TaN (P-6m2), WC-type structure, under a constant hydrostatic tension of 2 GPa, in tension along [0001], other stresses relaxed, stress and strain counted from the hydrostatic state
functional: r²SCAN
bond distance r_Ta–N (bond with the largest elongation, ε_tensile = 0%): 2.230 angstrom
bond distance r_Ta–N (bond with the largest elongation, ε_tensile = 1%): 2.237 angstrom
bond distance r_Ta–N (bond with the largest elongation, ε_tensile = 2.5%): 2.248 angstrom
bond distance r_Ta–N (bond with the largest elongation, ε_tensile = 5%): 2.268 angstrom
bond distance r_Ta–N (bond with the largest elongation, ε_tensile = 7.5%): 2.289 angstrom
bond distance r_Ta–N (bond with the largest elongation, ε_tensile = 10%): 2.311 angstrom